1. Li3Al2GaO6 (space group C2/m): DFT (PBEsol) mean electron mass 0.52 m_e
2. ε-indium(II) selenide: PBE+D3(BJ) (remark: doubtful: the gap is so narrow that the bands may be inverted) mean electron mass 0.06 m_e; vs measured: InSe (phase not stated): electron mass 0.143 m_e
3. ordered YSc<sub>0.5</sub>In<sub>1.5</sub>Al<sub>0.5</sub>Ga<sub>0.5</sub>N<sub>4</sub> (space group Cm, No. 8): DFT (PBE) mean electron mass 0.15 m_e
4. GeSb<sub>2</sub>Se<sub>2</sub>Te<sub>2</sub> (space group R3m, No. 160): rev-vdW-DF2 (remark: doubtful) mean electron mass 0.13 m_e